Computed values

At the HISS+SOC level, an AlCu₂BSe₄(100) slab (space group I4̄) (5.4 Å thick film) (remark: doubtful: the cells may differ in a second way, such as a distortion that only some of them made, so their differences needn't come from the stated change) shows an ionization energy of 6.40 eV.

According to DD-r2SCANH, the neutral O interstitial (Oᵢ) in AgFr₂SbCl₆ (space group Fm3̄m) (supercell of 30 atoms) has a calculated widest gap near the Fermi level of 2.865 eV, a calculated gap between filled and empty levels of 2.865 eV, a net spin moment of the cell of 2 μB and a largest spin moment on one atom of 1.761 μB.

At the DFT (r2SCAN) level, a Zn₃RhCa₂(101̄0) slab (space group P6₃/mmc) (4.6 Å thick film) shows a density of states within about 0.2 eV of the Fermi level of 0.668 states/eV per atom.

According to DFT (PBEsol), a NiCoAs(110) slab (space group F4̄3m) (3.8 Å thick film) has a work function of 4.79 eV.

At the hybrid DFT (HSE06) level, the (010) surface of Rh2S3 (space group Pbcn) (11.9 Å film) (remark: doubtful: it includes the strain energy of another functional's geometry) shows a surface energy of 1.28 J/m2.

At the DFT (PBEsol) level, a WHfO₄(100) slab (space group Cmmm) (13.5 Å thick film) shows a density of states within about 0.2 eV of the Fermi level of 0.378 states/eV per atom.

At the DFT (PBEsol) level, GaIr₂Ti₈ (space group C2/m) shows a density of states within about 0.4 eV of the Fermi level of 1.122 states/eV per atom.

At the DFT (LDA) level, a neutral F vacancy in NbGaF6 (space group P312) (24-atom cell) shows a net spin moment of the cell of 1 μB and a largest spin moment on one atom of 0.762 μB.

According to rev-vdW-DF2, an ordered Cd₀.₅Zn₀.₅S(110) slab (space group Pmn2₁) (13.7 Å thick film) has an ionization energy of 5.94 eV.

According to DFT (r2SCAN), a Sn-for-As substitution (SnAs) (site 1 of 5) in ordered Ga₀.₆Al₀.₄As (space group Cm) (1 of 15 replaced) has a lattice constant a of 6.975 Å, a lattice constant b of 4.029 Å, a lattice constant c of 16.67 Å, a mean distance from the doped site to its 4 nearest neighbours of 2.580 Å and a change in volume per atom of 1.738 %.

At the optB88-vdW level, Zn₂SrCs₂S₄ (space group C2/m) (remark: doubtful: it includes the strain energy of another functional's geometry) shows an energy of formation of -1.45 eV/atom.

According to DFT (LDA), a Ca-for-Nb substitution (CaNb) (6-fold site) in Nb₃Si₂ (space group P4/mbm) (1 of 18 replaced) (remark: doubtful: it includes the strain energy of another functional's geometry) has a substitution energy of 1.29 eV.

According to r2SCAN+D3(BJ), neutral antisite Se on the Mo sublattice (SeMo) in MoTiSe₄ (space group Cm) (supercell of 36 atoms) has a mean outward shift of the defect site's first shell of neighbours of 0.054 Å and a largest shift of a host atom of 0.416 Å.

At the DFT (PBEsol) level, a NiPt₅Co₄(110) slab (space group P4/mmm) (7.5 Å thick film) shows a surface energy of 2.55 J/m2.

At the DFT (PBEsol) level, a Cr-for-vanadium substitution (Cr_V) in V₄PS₈ (space group F4̄3m) (1 of 8 replaced) shows a substitution energy of 0.61 eV.

At the PBEsol+DMFT level, an Au₂Pd(112̄0) slab (space group R3̄m) (5.7 Å thick film) shows a largest lasting moment of a d shell in the paramagnet of 0.042 μB, a largest instantaneous moment of a d shell of 0.643 μB and a mass enhancement of the quasiparticles of 1.058.

At the HSEsol level, a ZrSc₂N₂(112̄0) slab (space group R3̄m) (11.2 Å thick film) shows a calculated band gap of 0.00 eV.

According to BLYP, a Hg₂Ca(112̄0) slab (space group P6/mmm) (4.9 Å thick film) (remark: doubtful) has a density of states within about 0.2 eV of the Fermi level of 0.577 states/eV per atom.

At the hybrid DFT (HSE06) level, the (100) surface of MgCd4O5 (space group I-4) (3.9 Å film) shows a calculated band gap of 1.98 eV.

At the DFT (PBEsol) level, a neutral P-site vacancy (VP) (site 2 of 4) in Al₄InP₄As (space group Imm2) (30-atom cell, μi = μi(pure element)) shows a defect formation energy of 4.08 eV.

According to hybrid DFT (HSE06), a Ga₃RuZr₂(101̄0) slab (space group P6₃/mmc) (13.5 Å thick film) has a work function of 3.67 eV.

At the DFT (r2SCAN) level, a Pb-for-Ti substitution (PbTi) (site 1 of 2) in InZnTi₄O₂ (space group P6̄m2) (1 of 16 replaced) shows a density of states within about 0.4 eV of the Fermi level of 0.610 states/eV per atom.

According to MS-PBEl, Al₂PBi (space group I4̄2d) has a mean electron mass of 0.33 m_e.

At the DFT (LDA) level, an Al₅Ag₄(100) slab (space group I4/mmm) (12.8 Å thick film) (remark: doubtful: it includes the strain energy of another functional's geometry) shows a surface energy of 1.06 J/m2.

According to DFT (PBEsol), a Sn₆SSe₅(010) slab (space group C2/m) (6.3 Å thick film) has a calculated band gap of 0.00 eV.

According to HSEsol, VMo11 (space group Immm) has a density of states within about 0.4 eV of the Fermi level of 0.432 states/eV per atom.

At the DFT (r2SCAN) level, Ba3IrO6 (space group C2/m) (remark: not the ground state) shows a largest spin moment on one atom of 1.387 μB.

At the DFT (LDA) level, P substituting for N (site 2 of 2) in Zr8Al4CN3 (space group P-3m1) (1 in 9) shows a density of states within about 0.4 eV of the Fermi level of 0.379 states/eV per atom.

At the DFT (PBEsol) level, a neutral Mg vacancy (site 3 of 3) in CaMg6Cu6 (space group C2/m) (26-atom cell, from the pure elements) shows a defect formation energy of 1.07 eV.

At the DFT (r2SCAN) level, a VMgN₂(112̄0) slab (space group R3̄m) (5.8 Å thick film) shows a work function of 3.26 eV.

At the hybrid DFT (HSE06) level, a neutral Pd-site vacancy (VPd) in BiPd₄BaP₂ (space group P4/mmm) (32-atom cell, μi = μi(pure element)) (remark: doubtful: it includes the strain energy of another functional's geometry) shows a defect formation energy of 1.23 eV.

At the HISS level, a Ba₂CdAsBi(110) slab (space group Cmc2₁) (13.7 Å thick film) shows a calculated band gap of 0.97 eV.